First-principles data

Task: estimate the r²SCAN result for the recoil ejection of WH from the surface of surface obtained by adding 4.7 H atoms per nm² to bare W(110) (outward-normal kick to the whole WH group incl. shared ligands, 10 W-W, 1 W-H and 2 H-W bonds to the surface, W 1.11 Å below the highest atom, 0.85 nm² cell, 0 K).
Answer: mean partial charge from Bader analysis on the hydrogen attached to it before momentum transfer -0.43 e and mean partial charge from Bader analysis on the tungsten attached to it before momentum transfer 0.08 e